First-principles data

At the PBE level, hafnium silicate (HfSiO4) (space group No. 216) ((001) plane strained biaxially by -2.25%, remaining dimensions unchanged) shows a lowest ω_opt(Γ) (< 0 if imaginary) of -120.9 1/cm, an average electronic part of the relative permittivity of 2.227, a n_∞ (orientational average) of 1.492 and a birefringence Δn (n_e − n_o) of 0.010. In experiments on unstrained HfSiO4 (phase not stated), the electronic permittivity is 3.8. At the PET-OMat-S (machine-learned potential) level, CrN3NbTi (space group No. 156) shows an enthalpy of formation of -1.05 eV/atom. According to r2SCAN, GePb3Se3Te (space group No. 8) has a lowest ω_opt(Γ) (< 0 if imaginary) of -29.55 1/cm. At the PBEsol level, In2GaSb3 (space group Imm2) (+2.4% uniaxial strain along [100]) shows an atomic volume of 32.8 Å^3/atom.